Computed values

copper gallium germanide (CuGaGe₃) (P3₁21, #152)
functional: r²SCAN
volume: 18 Å³/atom